Calculated properties

* CsBeBr3 (space group Cmc2_1, orthorhombic): DFT (PBEsol) static permittivity 5.9
* ordered Mg2Sn0.5Si0.5O4 (space group F-43m, cubic): DFT (PBEsol) static permittivity 9.8
* Cs2K2OAt2 (space group I4/mmm, tetragonal): SG4 (remark: doubtful) static permittivity 7.5
* ordered In0.5Ga1.5S2Te (space group P1, triclinic): DFT (PBEsol) static permittivity 12.3
* KLuO2 (space group P6_3/mmc, hexagonal), fixed KYO2 cell: r2SCAN+D3(BJ)-ATM static permittivity 15.0
* MgZn7O8 (space group P3m1), +1.5% biaxial strain in the (0001) plane: r2SCAN meta-GGA static permittivity 8.8
* BeO2 (space group Pa-3, cubic), +2% (001) biaxial strain: DFT (PBEsol) static permittivity 17.2
* RbSnAlF6 (space group P1, triclinic): DFT (PBEsol) static permittivity 17.1
* ordered Na0.5Li0.5BeP (space group P-3m1, trigonal): DFT (PBEsol) static permittivity 14.4
* Zn2PBr (space group I-42d, tetragonal): DFT (PBEsol) static permittivity 12.7
* Ga3VO7 (space group R3m, rhombohedral), -1% (11-20) biaxial strain: r2SCAN meta-GGA static permittivity 9.9
* CsKSe (space group C2/m), on the lattice of CsTlSe: r2SCAN meta-GGA static permittivity 5.5